Computed values

1. self-supporting (100)-cut sheet of tetragonal anatase (I41/amd) TiO2 made up of 4 layers of cations, bare: r²SCAN+rVV10 (remark: not checked against measurements) effective coordination number in cation layer 1 (counted from the surface, mean of both faces) 4.6, effective coordination number in cation layer 2 (counted from the surface, mean of both faces) 5.6
2. a free-standing (011) film of 8 cation layers cut from monoclinic (P21/c) HfO2, with 4 H2O taken up on each face per 37 Å² cell: r²SCAN+rVV10 (remark: not checked against measurements) effective coordination number in cation layer 1 (counted from the surface, mean of both faces) 6.7, effective coordination number in cation layer 2 (counted from the surface, mean of both faces) 6.7, effective coordination number in cation layer 3 (counted from the surface, mean of both faces) 6.7, effective coordination number in cation layer 4 (counted from the surface, mean of both faces) 6.7
3. unsupported (201) nanosheet comprising 5 cationic layers of antipolar Pbca-Hf0.5Zr0.5O2, indexed on a 10.0 × 5.2 × 5.1 Å cell, Hf and Zr in alternate planes, bare: r²SCAN+rVV10 (remark: not checked against measurements; it may have no barrier to the lower form; only metastable) effective coordination number in cation layer 1 (counted from the face with the higher vacuum level) 5.3, effective coordination number in cation layer 2 (counted from the face with the higher vacuum level) 6.4, effective coordination number in cation layer 3 (counted from the face with the higher vacuum level) 6.8, effective coordination number in cation layer 4 (counted from the face with the higher vacuum level) 6.5, effective coordination number in cation layer 5 (counted from the face with the higher vacuum level) 4.9
4. (010)-oriented freestanding β-Ga2O3 (C2/m) film 10 cation layers thick, indexed on a 12.2 × 3.0 × 5.8 Å cell, at -2% biaxial strain, bare: r²SCAN+rVV10 (remark: not checked against measurements) effective coordination number in cation layer 1 (counted from the surface, mean of both faces) 3.6, effective coordination number in cation layer 2 (counted from the surface, mean of both faces) 4.3, effective coordination number in cation layer 3 (counted from the surface, mean of both faces) 4.8, effective coordination number in cation layer 4 (counted from the surface, mean of both faces) 4.9, effective coordination number in cation layer 5 (counted from the surface, mean of both faces) 4.9
5. free-standing ZrO2 slab (parent phase: monoclinic P21/c, orientation: (100), cation layers: 6), with 1 × (O replaced by 2 Cl) on each face per 28 Å² cell: r²SCAN+rVV10 (remark: not checked against measurements) effective coordination number in cation layer 1 (counted from the surface, mean of both faces) 6.2, effective coordination number in cation layer 2 (counted from the surface, mean of both faces) 6.7, effective coordination number in cation layer 3 (counted from the surface, mean of both faces) 6.7
6. a free-standing (100) film of 8 cation layers cut from body-centred tetragonal (P42/mnm) AlN, indexed on a 5.3 × 5.3 × 3.1 Å cell, bare: r²SCAN+rVV10 (remark: not checked against measurements) effective coordination number in cation layer 1 (counted from the surface, mean of both faces) 3.4, effective coordination number in cation layer 2 (counted from the surface, mean of both faces) 3.9, effective coordination number in cation layer 3 (counted from the surface, mean of both faces) 4.0, effective coordination number in cation layer 4 (counted from the surface, mean of both faces) 4.0
7. unsupported MgO(110) film (NaCl structure, Fm-3m, 10 cation layers), 2×2 cell, with 1 × (O replaced by 2 Cl) on each face per 50 Å² cell: r²SCAN+rVV10 (remark: not checked against measurements) effective coordination number in cation layer 1 (counted from the surface, mean of both faces) 4.3, effective coordination number in cation layer 2 (counted from the surface, mean of both faces) 5.2, effective coordination number in cation layer 3 (counted from the surface, mean of both faces) 5.9, effective coordination number in cation layer 4 (counted from the surface, mean of both faces) 6.0, effective coordination number in cation layer 5 (counted from the surface, mean of both faces) 6.0
8. free-standing wurtzite (P6_3mc) GaN(10-10) slab with 7 cation layers, bare: r²SCAN+rVV10 (remark: not checked against measurements) effective coordination number in cation layer 1 (counted from the surface, mean of both faces) 3.4, effective coordination number in cation layer 2 (counted from the surface, mean of both faces) 4.0, effective coordination number in cation layer 3 (counted from the surface, mean of both faces) 4.0, effective coordination number in cation layer 4 (counted from the surface, mean of both faces) 4.0